- CsLuBiF₇ (Cmcm): r²SCAN magnetization M 0.00 μB/atom
- Mo₂O₅ (C2/c): r2SCAN+U largest altermagnetic band splitting 0.87 eV, mean altermagnetic spin-splitting energy ⟨ΔE⟩ 0.276 eV, energy of the lowest non-altermagnetic order relative to the lowest altermagnetic order 2.0 meV per magnetic atom
- NaGaTe₂ (I4/mcm): r²SCAN r2SCAN high-frequency relative permittivity 8.07
- SrNi₂Si₂ (I4/mmm): GGA-PBE V/N 16.8 Å³/atom
- CoFeCl₆ (P2/m): r2SCAN+rVV10 maximum on-site magnetic moment 3.95 μ_B, saturation magnetisation μ_0M_s 0.00 T, energy change from FM to the most stable non-FM ordering -7 meV per magnetic atom
- NH₄PCl₄ (C2/m): r2SCAN+D4 crystal density 1.56 g cm⁻³
- MnMoO4F2 (P1): r2SCAN+U crystal density 4.44 g cm⁻³, formation energy with respect to competing phases 65 meV per atom
- YPd₂O₄ (I4₁/a): r²SCAN crystal density 7.35 g cm⁻³, formation energy with respect to competing phases -20 meV per atom, crystal binding energy relative to isolated atoms 5.19 eV per atom, electronic density of states at the Fermi level N(EF) 0.34 per eV per atom